Calculated properties

[DFT (PBEsol)] Al/P co-doped tetragonal Hf0.5Zr0.5O2 (P42/nmc) with 6.25% Al and 6.25% P on the cation sites, zero stress, one Hf14Zr14Al2P2O64 special quasirandom structure (SQS) (remark: not checked against measurements; the tetragonal cell is distorted, and is tetragonal only on average): one third of the trace of the optical dielectric tensor = 5.07
[DFT (PBEsol)] P42/nmc-phase Hf0.75Zr0.25O2 whose cation sites are 12.5% Gd and whose O sites are 3.12% vacant, the vacancies compensating the dopant, zero stress, one Hf21Zr7Gd4O62 special quasirandom structure (SQS) (remark: not checked against measurements; the cell is held, and may deform if free; nearer to cubic than to tetragonal): one third of the trace of the optical dielectric tensor = 5.16
[DFT (PBEsol)] polar orthorhombic (Pca21) Hf0.5Zr0.5O2 with Ba on 6.25% of the cation sites and Nb on 12.5% of the cation sites, stress-free, one quasi-random Hf13Zr13Nb4Ba2O64 cell (remark: not checked against measurements): one third of the trace of the optical dielectric tensor = 5.57
[r2SCAN meta-GGA] cation-codoped polar orthorhombic ZrO2 containing Ge (3.12% of cation sites) and Sn (3.12% of cation sites), zero stress, one Zr30GeSnO64 special quasirandom structure (SQS) (remark: not checked against measurements): one third of the trace of the optical dielectric tensor = 4.98
[r²SCAN+rVV10] P21/c monoclinic Hf0.5Zr0.5O2 with cation-site Y (6.25%) and anion-site Cl (3.12%), zero stress, one Hf15Zr15Y2O62Cl2 special quasirandom structure (SQS) (remark: not checked against measurements): one third of the trace of the optical dielectric tensor = 4.77
[r²SCAN+rVV10] (La,Sc):ZrO2, tetragonal P42/nmc, 3.12% La plus 3.12% Sc cation-site substitution with compensating vacancies on 1.56% of O sites, zero stress, one Zr30LaScO63 special quasirandom structure (SQS) (remark: not checked against measurements): one third of the trace of the optical dielectric tensor = 5.05
[DFT-LDA] P21/c monoclinic HfO2 with cation-site Sc (6.25%) and anion-site H (3.12%), zero stress, one Hf30Sc2O62H2 special quasirandom structure (SQS) (remark: not checked against measurements): one third of the trace of the optical dielectric tensor = 4.98
[r2SCAN meta-GGA] Ca:HfO2, tetragonal P42/nmc, 3.12% cation-site substitution with 1.56% compensating and 1.56% additional uncompensated O-site vacancies, zero stress, one Hf31CaO62 special quasirandom structure (SQS) (remark: not checked against measurements; the tetragonal cell is distorted, and is tetragonal only on average): one third of the trace of the optical dielectric tensor = 4.79
[r2SCAN meta-GGA] Sc/Mo co-doped tetragonal ZrO2 (P42/nmc) with 12.5% Sc and 6.25% Mo on the cation sites, zero stress, one Zr26Sc4Mo2O64 special quasirandom structure (SQS) (remark: not checked against measurements): one third of the trace of the optical dielectric tensor = 5.12
[DFT-LDA] monoclinic (P21/c) ZrO2 with V on 3.12% of the cation sites and N on 1.56% of the anion sites, stress-free, one quasi-random Zr31VO63N cell (remark: not checked against measurements): one third of the trace of the optical dielectric tensor = 5.43
[HSE06 hybrid DFT] Ba/W co-doped tetragonal HfO2 (P42/nmc) with 6.25% Ba and 6.25% W on the cation sites, zero stress, one Hf28Ba2W2O64 special quasirandom structure (SQS) (remark: not checked against measurements; the tetragonal cell is distorted, and is tetragonal only on average): one third of the trace of the optical dielectric tensor = 4.45
[r²SCAN+rVV10] cation-codoped polar orthorhombic ZrO2 containing Mg (6.25% of cation sites) and Ta (12.5% of cation sites), zero stress, one Zr26Ta4Mg2O64 special quasirandom structure (SQS) (remark: not checked against measurements): one third of the trace of the optical dielectric tensor = 5.05
[r2SCAN meta-GGA] tetragonal (P42/nmc) HfO2 with Be on 3.12% of the cation sites and compensating vacancies on 1.56% of the O sites, clamped to the polar phase's (111) plane at -2% biaxial strain, in its own lowest orientation, one quasi-random Hf31BeO63 cell (remark: not checked against measurements; the tetragonal cell is distorted, and is tetragonal only on average): one third of the trace of the optical dielectric tensor = 4.65
[HSE06 hybrid DFT] cation-codoped polar orthorhombic Hf0.5Zr0.5O2 containing Y (3.12% of cation sites) and P (3.12% of cation sites), zero stress, one Hf15Zr15YPO64 special quasirandom structure (SQS) (remark: not checked against measurements): one third of the trace of the optical dielectric tensor = 4.46